Calculations on the fcc Rh(111)–fcc Rh(111) contact with a bcc Ta(110) interlayer 4 monolayers thick (films in order from the bottom, supercell of 11/9/11 surface cells, strained ≤ 0.4% to match, close-packed rows of each film at 5° then 5° to those of the film below, no misorientation between the two leads) with r²SCAN (remark: an idealized interface) yield an electrons lost per unit area by the lower Rh (Bader analysis, negative if gained) of -6.3 e/nm², an areal Bader charge density of the Ta of 12.7 e/nm² and a Bader charge transfer per unit area, top Rh (positive when this Rh donates electrons) of -6.3 e/nm². Calculations on the fcc Rh(111) / L12 Al3Sc(111) junction (written bottom/top, 13:3 surface unit cells matched, mismatch strain up to 1.7%, each crystal twisted by 16° from the previous one (close-packed rows)) with r²SCAN (remark: an idealized interface) yield an electrons lost per unit area by the lower Rh (Bader analysis, negative if gained) of -11.9 e/nm² and a net areal Bader charge of the upper Al<sub>3</sub>Sc layer of 11.9 e/nm². With r²SCAN, we obtain for the fcc Rh(111)–fcc Rh(111) contact with a bcc W(110) interlayer 2 monolayers thick (films in order from the bottom, supercell of 6/5/6 surface cells, strained ≤ 2.6% to match, close-packed rows of each film at 19° then 19° to those of the film below, no misorientation between the two leads) (remark: an idealized interface) an electrons lost per unit area by the lower Rh (Bader analysis, negative if gained) of -4.3 e/nm², an areal Bader charge density of the W of 8.6 e/nm² and a Bader charge transfer per unit area, top Rh (positive when this Rh donates electrons) of -4.3 e/nm². With r2SCAN+rVV10, we obtain for the fcc Rh(111) / one sheet of h-BN / fcc Rh(111) junction (listed from the bottom up, matched at 13:16:13 surface cells, strained by up to 1.8%, each crystal's close-packed rows turned from the last one's by 14° then 14°, the two leads aligned, taking the sheet's zigzag rows) (remark: an idealized interface; a layer is distorted or partly rebuilt) an electrons lost per unit area by the lower Rh (Bader analysis, negative if gained) of 0.3 e/nm², a net Bader charge per area of the h-BN of -0.5 e/nm² and a Bader charge transfer per unit area, top Rh (positive when this Rh donates electrons) of 0.2 e/nm². With r²SCAN, we obtain for fcc Rh(111) / ≈5 Å melt-quenched a-TaN / fcc Rh(111) (lowest-E of 3 small samples, bottom → top, close-packed rows ∥, leads aligned) (remark: a learned potential made the glass) an electrons lost per unit area by the lower Rh (Bader analysis, negative if gained) of -5.4 e/nm², a net sheet charge density of the TaN (Bader partitioning) of 9.4 e/nm² and a Bader charge transfer per unit area, top Rh (positive when this Rh donates electrons) of -4.0 e/nm². Calculations on the fcc Rh(111) / Ir2Si-terminated MnP-type IrSi(101) junction (stack given from the bottom up, 12/3 in-plane cell matching, maximum strain 2.4%, parallel close-packed rows) with r²SCAN (remark: an idealized interface; a lower structure may exist) yield an electrons lost per unit area by the lower Rh (Bader analysis, negative if gained) of -4.3 e/nm² and a net areal Bader charge of the upper IrSi layer of 4.3 e/nm². Calculations on a rock-salt TiN(001) barrier layer of 2 atomic planes between fcc Rh(111) leads (films in order from the bottom, supercell of 16/11/16 surface cells, strained ≤ 1.6% to match, close-packed rows of each film at 4° then 4° to those of the film below, no misorientation between the two leads) with r²SCAN (remark: an idealized interface) yield an electrons lost per unit area by the lower Rh (Bader analysis, negative if gained) of -2.6 e/nm², a net sheet charge density of the TiN (Bader partitioning) of 5.2 e/nm² and a Bader charge transfer per unit area, top Rh (positive when this Rh donates electrons) of -2.6 e/nm².